First-principles data

- bare monoclinic-phase HfO2 (001) substrate, surface Hf atom (bonded to 6 O, and to Cl of the adsorbate; 1.2 Å below the adsorbate-free surface's top heavy atom) beside reacted SiCl4 (split into Cl3Si (on Hf and O) and Cl (on Hf)), coverage 0.95 per nm²: r2SCAN+rVV10 (remark: the surface is metastable, as it has a lower form; includes a rearrangement of the slab; other products may be lower) shortest bond length Hf-O 2.00 Å, longest bond length Hf-O 2.30 Å, bond length Hf-Cl (to the adsorbate) 2.68 Å